Calculated properties

ZrMo3S7Cl [P1], close pair; DFT (r2SCAN) (remark: doubtful: it includes the strain energy of another functional's geometry); interaction energy of the pair (negative for attraction) 0.400 eV
triclinic Zn10S2TeSe7 [P1], near configuration; DFT (PBEsol) (remark: doubtful: the cell, or its vacuum, may be too small for this result); interaction energy of the pair (negative for attraction) -0.005 eV
orthorhombic WV2O5N [Cmm2], near configuration; BLYP (remark: doubtful: it includes the strain energy of another functional's geometry); interaction energy of the pair (negative for attraction) 0.157 eV
monoclinic Ti2Ir13Rh [Cm], near configuration; PET-MAD-S 1.6 (machine-learned potential); interaction energy of the pair (negative for attraction) -0.005 eV
monoclinic Zn2Au10Ga9Sb9 [Cm], middle dopant–dopant configuration; DFT (r2SCAN) (remark: doubtful: the reference from which the result counts may be unsound); interaction energy of the pair (negative for attraction) -0.039 eV
orthorhombic Mg7CdGe4O16 [Cmm2], near configuration; PBE0+SOC (remark: doubtful: it includes the strain energy of another functional's geometry); interaction energy of the pair (negative for attraction) -0.082 eV
monoclinic La6In2Au10Ag3Ga9 [P2], far configuration; hybrid DFT (HSE06) (remark: doubtful: it includes the strain energy of another functional's geometry); interaction energy of the pair (negative for attraction) 0.157 eV
monoclinic Ga8Al4As2BiSb9 [Cm], far configuration; DFT (r2SCAN); interaction energy of the pair (negative for attraction) -0.094 eV
triclinic ZrSn3S5BrTe2 [P1], middle dopant–dopant configuration; MACE-MPA-0 (machine-learned potential); interaction energy of the pair (negative for attraction) -0.124 eV
Hf4Ti4Al15Ga [P1], middle pair; PET-MAD-S 1.6 (machine-learned potential); interaction energy of the pair (negative for attraction) 0.003 eV
triclinic Sn5PbSiO8 [P1], near configuration; LC-ωPBE (remark: doubtful: it includes the strain energy of another functional's geometry); interaction energy of the pair (negative for attraction) -0.491 eV
monoclinic Mg3Al2Cd16Te21 [Cm], far configuration; MACE-MPA-0 (machine-learned potential) (remark: doubtful: the cell, or its vacuum, may be too small for this result); interaction energy of the pair (negative for attraction) 0.093 eV